compound, system, method, remark, result
Si₃N₄ on polar Al₀.₂₅Ga₀.₇₅N surfaces, "N vacancy (charge +3; 3.3 Å into the Al0.25Ga0.75N from the interface at the N face (000-1) of Al0.25Ga0.75N; nearest its centre are Al at 2.2 Å, Ga at 2.3 Å and Ga at 2.3 Å) in a stack", PBEsol on HSE06 geometries, atoms' shifts narrowly missed their lab check; one small model of the interface, "defect-induced N 1s core-level binding energy shift (initial-state approximation, single atom at 3.1 Å from the defect centre, higher-valued of 2 groups there) 1.27 eV; initial-state N 1s binding-energy shift caused by the defect (one atom 3.2 Å from the defect's centre, the 4th highest in value of 4 sorts there) 0.65 eV; initial-state ΔBE(N 1s) due to the defect (single atom, 3rd highest ΔBE of 4 site types 3.2 Å from defect center) 1.07 eV; initial-state N 1s core-level binding-energy shift from the defect, 2-atom mean at 3.2 Å from the defect's centre, sort ranked 2nd highest in value of 4 there 1.15 eV; initial-state contribution to the defect-induced N 1s binding-energy shift ΔE_B of an individual atom 3.2 Å from the defect center (algebraically largest of 4 distinct shifts at that distance) 1.23 eV; defect-induced chemical shift of the nitrogen 1s binding energy (initial state, one atom, lower-valued of 2 environments at 3.3 Å from the defect centre) 0.69 eV"
SiO₂ on polar Al₀.₂₅Ga₀.₇₅N surfaces, "Ga dangling bond (backed by three N) with Si in place of the Ga (charge +1; spin moment 1 μB; 0.8 Å into the Al0.25Ga0.75N from the interface at the metal face (0001) of Al0.25Ga0.75N; nearest its centre are Si at 0.0 Å, N at 1.8 Å and N at 1.8 Å) in a stack", PBEsol on HSE06 geometries, atoms' shifts narrowly missed their lab check; one small model of the interface, "mean initial-state N 1s core-level shift (CLS) in binding energy due to the defect for 2 atoms at 1.8 Å from its centre (lower in value of 2 inequivalent sets there) 1.01 eV; defect-induced N 1s core-level binding energy shift (initial-state approximation, single atom at 1.8 Å from the defect centre, higher-valued of 2 groups there) 1.10 eV; initial-state contribution to the defect-induced Ga 2p binding-energy shift ΔE_B, averaged over 4 atoms at a distance of 3.1 Å from the defect center 0.62 eV; defect-induced initial-state N 1s core-level shift for one atom 3.1 Å from the defect center 0.45 eV; defect-induced initial-state Al 2p core-level shift for one atom 3.1 Å from the defect center 0.64 eV; defect-induced chemical shift of the gallium 2p binding energy (initial state, one atom, lower-valued of 2 environments at 3.2 Å from the defect centre) 0.66 eV"
Al₂O₃ on (0001) GaN, "Ga vacancy (charge +3; 3.4 Å into the GaN from the interface at the Ga face (0001) of GaN; nearest its centre are N at 0.6 Å, N at 1.7 Å and N at 1.7 Å) in a stack", PBEsol on HSE06 geometries, atoms' shifts narrowly missed their lab check; one small model of the interface; the glass has partly ordered; includes a wider rearrangement of the stack; atoms move off their sites, "defect-induced initial-state N 1s core-level shift for one atom 0.6 Å from the defect center 4.02 eV; initial-state contribution to the defect-induced N 1s binding-energy shift ΔE_B, averaged over 2 atoms at a distance of 1.7 Å from the defect center 2.33 eV; defect-induced initial-state N 1s core-level shift for one atom 2.0 Å from the defect center -0.15 eV; defect-induced initial-state O 1s core-level shift for one atom 2.8 Å from the defect center 2.09 eV; defect-induced chemical shift of the gallium 2p binding energy (initial state, one atom, lower-valued of 2 environments at 3.0 Å from the defect centre) 0.26 eV; defect-induced Ga 2p core-level binding energy shift (initial-state approximation, single atom at 3.0 Å from the defect centre, higher-valued of 2 groups there) 1.13 eV"
Si₃N₄/Si(111), "interstitial H (charge +1; 3.3 Å into the amorphous Si3N4 from the interface; nearest its centre are H at 0.0 Å, N at 1.0 Å and H at 1.6 Å) in a stack", PBEsol on HSE06 geometries, atoms' shifts narrowly missed their lab check; one small model of the interface, defect-induced initial-state N 1s core-level shift for one atom 3.1 Å from the defect center 0.61 eV; defect-induced initial-state Si 2p core-level shift for one atom 3.1 Å from the defect center 0.52 eV; defect-induced initial-state Si 2p core-level shift for one atom 3.3 Å from the defect center 0.43 eV